DFT results

Q: What does DFT (r2SCAN) give for tetragonal Co9WTa2 [P4/mmm]?
A: The permittivity at 633 nm (ε1) is 15 and the permittivity at 633 nm (ε2) is 48.

Q: What does r2SCAN+U give for Co(SO4)2 [P1]?
A: The other spins edge below the valence band top is 0.11 eV and the other spins edge above the conduction band bottom is 0.79 eV.